Computed values

Formula, Case, Method, Remark, Result
amorphous HfSiO4, "one He atom, at one cell's bottleneck, in a ring of 2 Hf, 4 Si and 6 O atoms, centred 1.93 Å from the nearest atom of the undisturbed glass, closest contact He to O 2.18 Å", rev-vdW-DF2 on r²SCAN+rVV10 geometries, not checked against measurements; a learned potential made the glass, "barrier to permeation (highest point of the easiest path through the glass, relative to the free gas) 0.55 eV; barrier to diffusion (highest point of the easiest path through the glass, relative to the lowest site) 0.58 eV"
densified amorphous SiO2, "one H2 molecule, at one cell's bottleneck, in a ring of 6 Si and 6 O atoms, centred 1.82 Å from the nearest atom of the undisturbed glass, closest contact H to O 2.25 Å", PBE0-D3(BJ) on r²SCAN+rVV10 geometries, not checked against measurements; the glass is a bond-switching model, "barrier to permeation (highest point of the easiest path through the glass, relative to the free gas) 0.68 eV; barrier to diffusion (highest point of the easiest path through the glass, relative to the lowest site) 0.79 eV"
a-SiOCN containing 11 at.% H (Si40O40N18C10H14 cell), "one N2 molecule, diffusion bottleneck of a single cell, ring with 7 Si, 2 N and 5 O, center 1.76 Å from the nearest atom of the guest-free host, shortest contact d(N–O) = 2.38 Å", r²SCAN on r²SCAN+rVV10 geometries, "not checked against measurements; the glass is a bond-switching model; for the intact gas, which may also react with the glass", "barrier to permeation (highest point of the easiest path through the glass, relative to the free gas) 2.38 eV; barrier to diffusion (highest point of the easiest path through the glass, relative to the lowest site) 2.48 eV"
a-C:H network whose H atomic fraction is 36% (represented by C96H54), "one H2O molecule, at the bottleneck of one cell, ring of 28 C atoms, centered 1.41 Å from the nearest atom of the unperturbed glass, shortest H–C distance 1.91 Å", r²SCAN on r²SCAN+rVV10 geometries, "not checked against measurements; the glass is a bond-switching model; for the intact gas, which may also react with the glass", "barrier to permeation (highest point of the easiest path through the glass, relative to the free gas) 1.18 eV; barrier to diffusion (highest point of the easiest path through the glass, relative to the lowest site) 1.39 eV"
methylated silica glass (SiCOH) with three Si atoms per methyl group (simulation cell Si30C10O55H30), "one HCl molecule, bottleneck of one cell, ring = 13 Si + 13 O, d(bottleneck center–nearest atom) = 1.07 Å in the unperturbed host, guest–host d_min = 1.76 Å for H···O", rev-vdW-DF2 on r²SCAN+rVV10 geometries, "not checked against measurements; the glass is a bond-switching model; one of the path's saddles is unconfirmed, so the barrier may be too low; the top is approximate, as no saddle converged", "barrier to permeation (highest point of the easiest path through the glass, relative to the free gas) 0.22 eV; barrier to diffusion (highest point of the easiest path through the glass, relative to the lowest site) 0.64 eV"
organosilica glass (SiCOH) with Si:CH3 = 3:2 (model composition Si27C18O45H54), "one H2O molecule, at the limiting aperture of a single model cell, centered 2.19 Å from the closest atom of the undeformed glass, with a nearest contact of 2.23 Å from diffusant H to network H", PBE0-D3(BJ) on r²SCAN+rVV10 geometries, "not checked against measurements; the glass is a bond-switching model; a lower path may be missing; the top is approximate, as no saddle converged", "barrier to permeation (highest point of the easiest path through the glass, relative to the free gas) -0.21 eV; barrier to diffusion (highest point of the easiest path through the glass, relative to the lowest site) 0.23 eV"
amorphous phase of Si4O5N2, "one CH4 molecule, bottleneck of one supercell, Si9N2O7 ring, centered 1.94 Å from the nearest atom of the pristine host, shortest guest–host distance 2.05 Å for H···N", r²SCAN on r²SCAN+rVV10 geometries, not checked against measurements; a learned potential made the glass, "barrier to permeation (highest point of the easiest path through the glass, relative to the free gas) 3.19 eV; barrier to diffusion (highest point of the easiest path through the glass, relative to the lowest site) 2.79 eV"
phosphosilicate glass (PSG) with P:Si = 1:8 (Si32P4O74 model), "one Xe atom, one amorphous cell, at its Si9P1O10 ring bottleneck, nearest atom 2.3 Å from the center in the gas-free matrix, minimum penetrant–matrix distance Xe–O 2.79 Å", r²SCAN on r²SCAN+rVV10 geometries, not checked against measurements; the glass is a bond-switching model, "barrier to permeation (highest point of the easiest path through the glass, relative to the free gas) 2.78 eV; barrier to diffusion (highest point of the easiest path through the glass, relative to the lowest site) 2.69 eV"
"borophosphosilicate glass (Si28B6P4O75, B:P:Si = 3:2:14)", "one N2 molecule, bottleneck ring of one model cell (4 Si, 1 B, 2 P, 7 O), center-to-nearest-atom distance 1.9 Å in the undisturbed glass, minimum contact distance 2.45 Å (N···O)", PBE0-D3(BJ) on r²SCAN+rVV10 geometries, not checked against measurements; the glass is a bond-switching model, "barrier to permeation (highest point of the easiest path through the glass, relative to the free gas) 1.55 eV; barrier to diffusion (highest point of the easiest path through the glass, relative to the lowest site) 1.82 eV"
amorphous organosilicate dielectric (SiCOH) containing one -CH3 group per silicon atom (simulated as Si22C22O33H66), "one Xe atom, closest guest–host pair Xe···H at 2.82 Å, in one cell's bottleneck centred 1.77 Å from the nearest atom of the glass without the guest", r²SCAN+rVV10, not checked against measurements; the glass is a bond-switching model, "barrier to permeation (highest point of the easiest path through the glass, relative to the free gas) 0.24 eV; barrier to diffusion (highest point of the easiest path through the glass, relative to the lowest site) 0.45 eV; zero-point correction to the barrier to permeation 0.01 eV"
amorphous phase of ZrO2, "one N2 molecule, bottleneck of one cell, ring = 4 Zr + 4 O, d(bottleneck center–nearest atom) = 1.52 Å in the unperturbed host, guest–host d_min = 2.05 Å for N···O", rev-vdW-DF2 on r²SCAN+rVV10 geometries, "not checked against measurements; a learned potential made the glass; for the intact gas, which may also react with the glass; a lower path may be missing", "barrier to permeation (highest point of the easiest path through the glass, relative to the free gas) 4.69 eV; barrier to diffusion (highest point of the easiest path through the glass, relative to the lowest site) 3.42 eV"
hydrogenated amorphous silicon carbonitride (SiCN:H) with 39% H (modelled as Si36N22C28H54), "one Xe atom, at one cell's bottleneck, centred 1.57 Å from the nearest atom of the undisturbed glass, closest contact Xe to H 2.81 Å", PBE0-D3(BJ) on r²SCAN+rVV10 geometries, not checked against measurements; the glass is a bond-switching model, "barrier to permeation (highest point of the easiest path through the glass, relative to the free gas) 0.41 eV; barrier to diffusion (highest point of the easiest path through the glass, relative to the lowest site) 0.84 eV"